compound  symmetry  system  theory  remark  result
ordered GeSe0.25S0.75  P-1  bismuth-on-selenium substitution, ordered alloy, at the chemical-potential limit that minimizes the defect formation energy, μ_Bi = -0.37 eV and μ_Se = -0.48 eV referenced to the elements  r²SCAN+rVV10 with HSE06 band edges  not checked against measurements  defect formation energy of the 0 charge state for EF at the valence band edge 2.01 eV; defect formation energy of the -1 charge state for EF at the valence band edge 2.57 eV; E_form (EF at midgap) 1.76 eV
HfZrO4  P21  K on Zr's site, an ordered alloy, in the growth that favours it most, with chemical potentials relative to the elements of -2.19 eV for K and -9.04 eV for Zr  r²SCAN with HSE06 band edges + a polaron self-interaction correction  not checked against measurements  defect formation energy of the -2 charge state for EF at the valence band edge 8.23 eV
α-germanium telluride  R3m  platinum in an interstitial position, best-case growth conditions for incorporation, μ_Pt = -1.45 eV with the elemental standard state as zero  r²SCAN+rVV10 with HSE06 band edges  a lower state may be missing; the defect may not keep this charge in a larger cell; not checked against measurements  defect formation energy of the +2 charge state for EF at the valence band edge 2.25 eV; defect formation energy of the +1 charge state for EF at the valence band edge 2.15 eV
CuAu-I Ga0.5Al0.5As  -  manganese in an interstitial position, ordered alloy, at the chemical-potential limit that minimizes the defect formation energy, μ_Mn = -0.37 eV referenced to the element  r²SCAN with HSE06 band edges  a lower state may be missing; not checked against measurements  defect formation energy of the +2 charge state for EF at the valence band edge 0.16 eV; defect formation energy of the +1 charge state for EF at the valence band edge 1.23 eV; defect formation energy of the 0 charge state for EF at the valence band edge 2.86 eV; defect formation energy of the -1 charge state for EF at the valence band edge 5.03 eV; E_form (EF at midgap) 2.01 eV
Aurivillius-phase strontium bismuth tantalate  Cmc21  ruthenium-on-bismuth substitution, chemical potentials referenced to the elemental phases  HSE  an unsure finite-size correction; a hybrid suits this metal reservoir poorly; not checked against measurements  defect formation energy of the +5 charge state for EF at the valence band edge -4.04 eV
B4C  Cm  Te on C's site, on the 2a site with 6 B neighbours at a mean 1.74 Å, in the growth that favours it most, with chemical potentials relative to the elements of 0 eV for Te and -0.55 eV for C  r²SCAN with HSE06 band edges  not converged with the cell's size; not checked against measurements  defect formation energy of the +1 charge state for EF at the valence band edge 6.20 eV; defect formation energy of the 0 charge state for EF at the valence band edge 8.35 eV; defect formation energy of the -1 charge state for EF at the valence band edge 11.40 eV; defect formation energy of the -2 charge state for EF at the valence band edge 14.04 eV; defect formation energy of the -3 charge state for EF at the valence band edge 18.22 eV
luzonite-type Ga0.75Al0.25As  -  yttrium-on-gallium substitution, ordered alloy, at the chemical-potential limit that minimizes the defect formation energy, μ_Y = -2.73 eV and μ_Ga = 0 eV referenced to the elements  r²SCAN with HSE06 band edges  the defect may not keep this charge in a larger cell; not checked against measurements  defect formation energy of the +1 charge state for EF at the valence band edge 2.81 eV; defect formation energy of the -1 charge state for EF at the valence band edge 4.58 eV
tungsten trioxide  P21/c  gadolinium-on-tungsten substitution, dopant-favourable growth limit, (Δμ_Gd, Δμ_W) = (-8.69, -5.96) eV with respect to the elements  r²SCAN with HSE06 band edges  the guest's 4f shell is frozen; not checked against measurements  defect formation energy of the -1 charge state for EF at the valence band edge 7.02 eV
alpha-quartz germanium dioxide  P3121  palladium in an interstitial position, chemical potentials referenced to the elemental phases  HSE  a lower state may be missing; a hybrid suits this metal reservoir poorly; not checked against measurements  defect formation energy of the -1 charge state for EF at the valence band edge 7.96 eV
stibnite antimony trisulfide  -  gallium-on-antimony substitution, 4c site, 5 S neighbors, mean distance 2.70 Å, chemical potentials giving the lowest formation energy: Δμ(Ga) = -1.25 eV, Δμ(Sb) = 0 eV (elemental references)  r²SCAN+rVV10 with HSE06 band edges  a lower state may be missing; not checked against measurements  defect formation energy of the -1 charge state for EF at the valence band edge 2.48 eV; defect formation energy of the -2 charge state for EF at the valence band edge 3.84 eV
antimonselite (antimony selenide)  -  sodium-on-antimony substitution, Wyckoff 4c, CN = 6 (Se), d_avg = 2.95 Å, μi = μi(elemental phase)  HSE  not checked against measurements  defect formation energy of the -2 charge state for EF at the valence band edge 0.19 eV
ordered In0.25Al0.75P  P-43m  palladium in an interstitial position, ordered alloy, at the chemical-potential limit that minimizes the defect formation energy, μ_Pd = -0.79 eV referenced to the element  r²SCAN with HSE06 band edges  a lower state may be missing; not checked against measurements  defect formation energy of the +2 charge state for EF at the valence band edge 1.32 eV; defect formation energy of the +1 charge state for EF at the valence band edge 1.21 eV; defect formation energy of the 0 charge state for EF at the valence band edge 1.50 eV; E_form (EF at midgap) 1.50 eV
ScAl7N8  Cm  Pb on Al's site, an ordered alloy, on the 2a site with 4 N neighbours at a mean 1.91 Å, in the growth that favours it most, with chemical potentials relative to the elements of 0 eV for Pb and -2.23 eV for Al  r²SCAN with HSE06 band edges  the host itself is unstable; the chemical potentials are unsure; not converged with the cell's size; not checked against measurements  defect formation energy of the +1 charge state for EF at the valence band edge 1.14 eV; defect formation energy of the 0 charge state for EF at the valence band edge 4.20 eV; defect formation energy of the -1 charge state for EF at the valence band edge 7.62 eV; defect formation energy of the -2 charge state for EF at the valence band edge 12.86 eV; defect formation energy of the -3 charge state for EF at the valence band edge 18.43 eV; E_form (EF at midgap) 3.81 eV
rhombohedral barium titanate  R3m  molybdenum-on-titanium substitution, dopant-favourable growth limit, (Δμ_Mo, Δμ_Ti) = (0, -3.87) eV with respect to the elements  r²SCAN with HSE06 band edges  not checked against measurements  defect formation energy of the +2 charge state for EF at the valence band edge -5.50 eV; defect formation energy of the +1 charge state for EF at the valence band edge -2.79 eV; defect formation energy of the 0 charge state for EF at the valence band edge 0.10 eV; defect formation energy of the -1 charge state for EF at the valence band edge 3.05 eV; E_form (EF at midgap) -1.54 eV
ordered Ga0.875Al0.125As  F-43m  phosphorus-on-arsenic substitution, ordered alloy, 16e site, 1Al+3Ga neighbours, mean bond 2.45 Å, P at -1.15 eV and As at -0.9 eV relative to their elemental phases, under the growth that favours the defect most  r²SCAN with HSE06 band edges  not checked against measurements  defect formation energy of the 0 charge state for EF at the valence band edge 0.12 eV; E_form (EF at midgap) 0.12 eV
magnesium aluminate spinel  -  lead-on-magnesium substitution, dopant-favourable growth limit, (Δμ_Pb, Δμ_Mg) = (-1.39, -5.14) eV with respect to the elements  r²SCAN with HSE06 band edges  not checked against measurements  defect formation energy of the +2 charge state for EF at the valence band edge -2.99 eV; defect formation energy of the +1 charge state for EF at the valence band edge -0.43 eV; defect formation energy of the 0 charge state for EF at the valence band edge 2.96 eV; E_form (EF at midgap) 2.96 eV